Q: What does r²SCAN give for Bi3Pd12Fe (P4/mmm)?
A: The mean atomic volume is 16.5 A^3/atom.

Q: What does r²SCAN+rVV10 give for K4GeSiSe6 (P1)?
A: The mean atomic volume is 30.4 A^3/atom.

Q: What does r²SCAN+rVV10 give for Nd2PrTl3Se6 (C2/m)?
A: The mean atomic volume is 30.5 A^3/atom.

Q: What does r²SCAN give for Ti2K2S5 (C2/c)?
A: The mean atomic volume is 24.3 A^3/atom.

Q: What does r²SCAN give for GaZnAg5 (P4/mmm)?
A: The mean atomic volume is 17.6 A^3/atom.

Task: estimate the r²SCAN result for Hf4TiPd (P4/mmm).
Answer: mean atomic volume 20.1 A^3/atom

Task: estimate the r²SCAN result for AlPd3Mg2 (Cmmm).
Answer: mean atomic volume 15.2 A^3/atom

Task: estimate the r²SCAN result for Ta2RuO7F (Cmmm).
Answer: mean atomic volume 11.7 A^3/atom